Computed values

Within r²SCAN, LaRhAsN (P4/nmm, no. 129) is found to have an interband contribution to ε2 at 0.5 eV of 15, an interband contribution to ε2 at 0.75 eV of 13, an interband contribution to ε2 at 1 eV of 14, an interband contribution to ε2 at 1.25 eV of 10, an interband contribution to ε2 at 1.5 eV of 9.2 and an interband contribution to ε2 at 2 eV of 6.8.

GdRhZn (Pnma, no. 62) was studied in r²SCAN, where its principal component of the electric field gradient at the zinc site equals -2.19 ×10²¹ V/m², its asymmetry parameter η of the Zn EFG tensor equals 0.40, its absolute value of the nuclear quadrupole coupling constant of zinc equals 6.46 MHz and its highest-frequency Zn NQR line equals 1.88 MHz.

Within r2SCAN shifted to the HSE06 gap, Sr4CaCr2O6S2 (P-4m2) is found to have a real part of the refractive index at 589 nm with the electric field perpendicular to c of 2.06 and a refractive index at 589 nm for light polarized along c of 2.08.

Within r²SCAN, HoRhSn (P-62m) is found to have an incompressibility of 119 GPa.

Sn2Te3 (Pnma, no. 62) was studied in r2SCAN+rVV10, where its energy offset between the first and second valence bands equals 0.00 eV.

Within r²SCAN, Ca2CrPt7P3 (I-4m2, no. 119) is found to have a modulus of the Cr atomic spin moment with SO coupling of 3.49 Bohr magnetons.

GaZr2Te4 (C2/m, no. 12) was studied in r2SCAN+rVV10, where its real part of the dielectric constant at a wavelength of 633 nm equals 3.6 and its Im(ε) at 633 nm equals 7.0.

RbAgH2Br4 (I222, no. 23) was studied in r2SCAN+rVV10, where its energy offset between the first and second valence bands equals 0.38 eV.

Within r²SCAN, CrRh3Ir12 (P4/mmm, no. 123) is found to have a volume per atom of 14 Å^3/atom.

Within r2SCAN+U, NiSb(PO4)2 (P21/m) is found to have a modulus of the Ni atomic spin moment with SO coupling of 1.71 Bohr magnetons.

Within r²SCAN, VCoRhZn (F-43m) is found to have an enthalpy of formation of -0.3 eV/atom.

Within r²SCAN, La2Cu2Zn (C2/c, no. 15) is found to have an electronic density of states at the Fermi level N(EF) of 0.83 per eV per atom.

C16H22CuN4O10 (P-1, no. 2) was studied in HSE, where its theoretical minimum direct band gap equals 3.90 eV.

Within r2SCAN+rVV10, CsRbNaBi (P6_3mc, no. 186) is found to have an average volume of cesium atoms by Bader partitioning of 45.3 Å3, an average volume of rubidium atoms by Bader partitioning of 34.3 Å3, an average volume of sodium atoms by Bader partitioning of 15.1 Å3 and an average volume of bismuth atoms by Bader partitioning of 80.7 Å3.

Within r2SCAN+rVV10, C7H15B10N (P-1, no. 2) is found to have a minimum carbon–hydrogen bond distance d_min of 1.08 angstrom, a minimum hydrogen–boron bond distance d_min of 1.18 angstrom, a minimum carbon–nitrogen bond distance d_min of 1.33 angstrom and a shortest C–C distance of 1.38 angstrom.

Pd9AuAl2 (P4/mmm) was studied in r²SCAN, where its reflectance at 450 nm equals 55 %, its reflectance at 550 nm equals 62 %, its reflectance at 633 nm equals 65 % and its reflectance at 650 nm equals 65 %.